compound	space group	functional	result
lanthanum copper magnesium telluride (LaCuMgTe3)	P21/m	r2SCAN+rVV10	formation energy -1.13 eV/atom
Sn4(C2O4)(PO4)2	P21/c	r2SCAN	⟨V_Bader⟩(Sn) 24.3 Å3; ⟨V_Bader⟩(C) 5.3 Å3; ⟨V_Bader⟩(P) 2.8 Å3; ⟨V_Bader⟩(O) 16.1 Å3
MgNiF5	P21/c	r2SCAN+U	nickel 3d occupation number per atom 7.8; occupied Ni 3d band center relative to the valence band maximum -2.85 eV; fluorine 2p occupation number per atom 5.7; occupied F 2p band center relative to the valence band maximum -2.36 eV
tantalum palladium sulfide (Ta2PdS5)	Cmcm	HSE06	calculated minimum direct energy gap 0.52 eV; calculated band gap including spin-orbit coupling 0.50 eV; calculated minimum direct band gap with spin-orbit coupling 0.50 eV
intermetallic CrAl2	Cmcm	r2SCAN	imaginary part of the interband dielectric function at 3 eV 15; imaginary part of the interband dielectric function at 5 eV 16
intermetallic Sr2Pd3Bi	R-3m	r2SCAN	optical dielectric constant (real part, 633 nm) -5.9; imaginary permittivity ε″ at 633 nm 14
zinc protactinium neptunium oxide (Zn2PaNpO8)	C2/m	HSE06	calculated energy gap 2.47 eV
Li2GeTeO6	R3	r2SCAN	⟨V_Bader⟩(Li) 3.2 Å3; ⟨V_Bader⟩(Ge) 6.1 Å3; ⟨V_Bader⟩(Te) 8.5 Å3; ⟨V_Bader⟩(O) 13.8 Å3